Calculated properties

Crystal; Method; Remark; Activation enthalpy at 298 K (one step) [kJ/mol]
gas-phase reaction AsH2(NHtBu) → AsH + tBuNH2; CCSD(T)//PBE0-D3(BJ); "not checked against measurements; the products need a change of spin"; 180.9